Simulation summary

According to PBE+D3(BJ), a sheet of β-GaS [P63/mmc] (1 layer) (remark: doubtful) has a hole conductivity effective mass (directional harmonic mean) of 3.529 m_0.
According to MACE-MPA-0 (machine-learned potential), a neutral oxygen interstitial in Ba2NbTiO6 [#123] (relative to the pure elements, supercell of 30 atoms) has a defect formation enthalpy ΔH_f of -0.62 eV.
According to GGA-PBE, rock-salt lithium hydride(110) surface (d_slab = 11.4 Å) has an electron affinity of 1.30 eV.
According to SCAN, neutral antisite antimony on the cobalt sublattice in cobalt triantimonide skutterudite (supercell of 32 atoms, under antimony-rich conditions) (remark: doubtful: it includes the strain energy of another functional's geometry) has a defect formation enthalpy ΔH_f of 3.17 eV.